## entrance-channel complex of the gas-phase MoI4 + SiHCl3 → Mo(SiCl3)I3 + HI silylation, triplet electronic state
ωB97X-D3(BJ) results
H–I separation for the bond created by the reaction: 3.37 angstrom
Mayer bond order for the hydrogen–iodine bond established in the course of the reaction: 0.00